Calculated properties

According to PBEsol ΔSCF on r2SCAN+rVV10 geometries, a C atom (bonded to 3 H and C) of intact adsorbed EtOH on Mo(110) slab with a p(2×1) array of O adatoms in threefold-coordinated hollows (½ monolayer) (0.89 nm⁻² coverage) (remark: not checked against measurements; the hole is probably overscreened in this small cell) has a core-level C 1s binding-energy shift (relative to C bonded to 3 H and C in gaseous EtOH, after adding the adsorbate-free surface's work function) of 0.14 eV.

At the RPBE on r2SCAN geometries level, Nb on Ru's site in amorphous Ru50Ta50 (mean over sites) (remark: not checked against measurements; a learned potential made the glass; only 2 sites gave a value; sites were chosen for an easy hop of the host's atom) shows an E$_{bind}$ to an adjacent Ru vacancy (> 0 for attraction) of 0.07 eV and a migration energy for exchange with a neighbouring Ru vacancy of 0.32 eV.

At the r2SCAN level, a substrate-free layer, 1.77 nm thick, parallel to the (110) plane of Ir (iridium) in Fm$\bar{3}$m (13 atomic layers thick, [1$\bar{1}$0] transport at 300 K, states projected onto atom-centered spheres) shows a layer-resolved ballistic conductance fraction (layer 1 from the top) of 10.8 %, a layer-resolved ballistic conductance fraction (layer 2 from the top) of 9.0 %, a layer-resolved ballistic conductance fraction (layer 3 from the top) of 6.2 %, a layer-resolved ballistic conductance fraction (layer 4 from the top) of 7.0 %, a layer-resolved ballistic conductance fraction (layer 5 from the top) of 6.7 % and a layer-resolved ballistic conductance fraction (layer 6 from the top) of 6.6 %.

At the LAK on r2SCAN geometries level, an In atom (neighbours O at 2.10, 2.17, 2.21, 2.23, 2.28 and 2.31 Å; H at 2.30 Å; nearest metal Zn at 3.03 Å; 2.3 Å from the defect) at interstitial H (charge 0; as H on metal; nearest metals Zn at 1.7 Å, Zn at 1.8 Å, In at 2.3 Å, In at 2.7 Å and Zn at 3.5 Å) in In-Zn-O in the amorphous phase (In:Zn at. ratio 1:2) (remark: a learned potential made the glass; this form is never the stable one in HSE06) shows a N$_{s}$↑ − N$_{s}$↓ in the atom's PAW sphere of -0.003 electrons, a spin-up minus spin-down p occupancy of the atom's PAW sphere of -0.002 electrons and a n$_{d}$↑ − n$_{d}$↓ in the atom's PAW sphere of 0.001 electrons.

At the r2SCAN + Landauer transport level, the bcc Mo(110) / 3 atomic planes of N-terminated rock-salt TiN(111) / bcc W(110) junction (bottom-to-top order, commensurate at 10:9:10 surface unit cells, ≤1.1% strain, close-packed directions aligned) (remark: this method missed its lab check on sharp joins of pure metals; an idealized interface) shows a resistance-area product of 2.55 fΩ m², a ⟨R⟩ for electrons impinging from the bottom Mo lead of 75.6 %, a mean probability of electron backscattering into the upper W for incidence from that side of 66.0 % and a Landauer conductance per unit area of 0.2779 ×10¹⁵ S/m².

At the r2SCAN with HSE06 band edges level, Hf-site Rh in monoclinic hafnium oxide (remark: a lower state may be missing; a charge may not be stable; the carriers may be the host's own; a further charge may be stable) shows a most positive stable charge state of 3 e.

At the CCSD(T)//PBE0-D3(BJ) level, the gas-phase reaction GaH2I → GaHI + H (remark: not checked against measurements) shows a DH_298 (bond dissociation enthalpy) of 326.1 kJ/mol.

At the RPBE//rev-vdW-DF2 level, the surface reaction RhH(PF$_{3}$)* → Rh(PF$_{3}$)* + H* on the Si-terminated MnP-type RhSi(011) surface (axes b < a < c) shows an E$_{a}$ from the adsorbed reactant of 0.69 eV.